Calculated properties

monoclinic NiPt3Te8 (C2/m)
functional: r2SCAN+rVV10
site moments (Ni): 0.51 μB

monoclinic Cu(BF4)2 (copper(II) tetrafluoroborate) (C2/m)
functional: r2SCAN+rVV10
site moments (Cu): 0.77 μB

tetragonal Eu2CuN2 (I4/mmm)
functional: r2SCAN meta-GGA
site moments (Eu): 6.35 μB
site moments (Cu): -0.07 μB
site moments (N): -0.19 μB

trigonal ScMg3Co8 (P3m1)
functional: r2SCAN meta-GGA
site moments (Sc): -0.41 μB

rhombohedral SrY(BO3)2 (R-3)
functional: r2SCAN meta-GGA
site moments (O): 0.11 μB

monoclinic Tl2HgUBr8 (P2/m)
functional: r2SCAN+U
site moments (U): 1.95 μB

monoclinic Na3LiCuTeO6 (C2)
functional: r2SCAN+U
site moments (Cu): 0.71 μB

monoclinic Sr2MgIr2 (C2/c)
functional: r2SCAN meta-GGA
site moments (Ir): 0.18 μB

rhombohedral PuWN3 (R3c)
functional: r2SCAN meta-GGA
site moments (Pu): 4.32 μB
site moments (W): 0.07 μB
site moments (N): -0.03 μB

monoclinic CoFe2PaO6 (Pc)
functional: r2SCAN+U
site moments (Co): 2.58 μB

Y2Co3Si (P63/mmc)
functional: r2SCAN meta-GGA
site moments (Y): -0.25 μB
site moments (Co): 1.63 μB

tetragonal Mn2MoAl (P4/mmm)
functional: r2SCAN meta-GGA
site moments (Mn): 3.34 μB
site moments (Mo): -0.99 μB
site moments (Al): -0.12 μB

monoclinic Zn2MnV3O8 (C2/m)
functional: r2SCAN+U
site moments (Mn): 3.44 μB

rhombohedral MgNi3F8 (R-3m)
functional: r2SCAN+U+rVV10
site moments (Ni): 1.75 μB

orthorhombic EuPu2H8 (Immm)
functional: r2SCAN meta-GGA
site moments (Eu): 6.51 μB
site moments (Pu): 4.31 μB

monoclinic TiNi5Pt6 (C2/m)
functional: r2SCAN meta-GGA
site moments (Ti): -0.17 μB

tetragonal VCo2Ni (P4/mmm)
functional: r2SCAN meta-GGA
site moments (V): -1.05 μB
site moments (Co): 1.12 μB
site moments (Ni): 0.08 μB

CaAlF6 (Fm-3m)
functional: r2SCAN meta-GGA
site moments (F): 0.16 μB

orthorhombic CrRu6Ga5 (Immm)
functional: r2SCAN meta-GGA
site moments (Cr): 2.55 μB

tetragonal CsBaNiCl6 (I-4m2)
functional: r2SCAN+U+rVV10
site moments (Ni): 1.23 μB

orthorhombic BaPuO4 (Pbcm)
functional: r2SCAN+U
site moments (Pu): 1.87 μB

Ba3CrU2O9 (Cm)
functional: r2SCAN+U
site moments (Cr): 2.44 μB

triclinic C20H34N6NiO4 (P-1)
functional: r2SCAN+rVV10
site moments (Ni): 1.59 μB

triclinic Hf3MoMn8 (P1)
functional: r2SCAN meta-GGA
site moments (Mo): -0.19 μB

tetragonal CrFe2Ni5 (I4/mmm)
functional: r2SCAN meta-GGA
site moments (Cr): -2.82 μB
site moments (Fe): 3.05 μB

Mn3Pd4Ag (Pmmm)
functional: r2SCAN meta-GGA
site moments (Ag): 0.04 μB

Mn2BrF3 (P-3m1)
functional: r2SCAN+U+rVV10
site moments (Br): 0.07 μB
site moments (F): 0.08 μB

triclinic Rb2CoPu3O12 (P-1)
functional: r2SCAN+U
site moments (Co): 2.84 μB

Mn3Si (Fm-3m)
functional: r2SCAN meta-GGA
site moments (Si): 0.07 μB

orthorhombic Sc2Mn3Fe (Cmcm)
functional: r2SCAN meta-GGA
site moments (Sc): -0.46 μB
site moments (Fe): 2.40 μB

rhombohedral Cr4PuSe8 (R-3m)
functional: r2SCAN meta-GGA
site moments (Pu): 4.58 μB

cubic Y3Co6Al2 (Im-3m)
functional: r2SCAN meta-GGA
site moments (Y): -0.13 μB
site moments (Co): 1.41 μB
site moments (Al): -0.07 μB